{"formula": "In1 Nb2 Ti2", "sg": "#12", "case": "(010) facet, 11.1 Å film", "xc": "GGA-PBEsol", "surface formation energy [J/m²]": 2.0}
{"formula": "NiTeO2", "sg": "R-3m", "case": "neutral Te-on-Ni antisite, 32-atom cell", "xc": "GGA-PBEsol", "electronic DOS in a window of about ±0.4 eV centered on the Fermi energy [states/eV per atom]": 0.308, "spin polarization ratio near the Fermi energy [%]": 14.05, "maximum site-projected spin moment [μ_B]": 1.446}
{"formula": "Mg2 Ni1 Si1", "sg": "#194", "xc": "r²SCAN", "electronic DOS in a window of about ±0.2 eV centered on the Fermi energy [states/eV per atom]": 0.327}
{"formula": "AlIn2B3P3Sb3", "sg": "P31m", "xc": "PET-OMAD-S (machine-learned potential)", "heat of formation [eV/atom]": 0.1}